| formula | symmetry | functional | result | observed |
|---|---|---|---|---|
| WO₂ | P2₁/c | r²SCAN+U | volumetric mass density 9.97 g cm⁻³ | density = 10.82 g/cm³ (MoO2 type, monoclinic, X-ray) |
| NiCr₂ZrO₆ | P1̄ | r²SCAN+U | volumetric mass density 5.39 g cm⁻³; energy relative to competing phases 46 meV/atom | - |